Ge2Si3C5 (Imm2) by DFT-LDA => density of states within about 0.2 eV of the Fermi level 0.140 states/eV per atom
NbNi2 (Cmcm) by DFT-LDA (remark: doubtful: it includes the strain energy of another functional's geometry) => energy of formation -0.26 eV per atom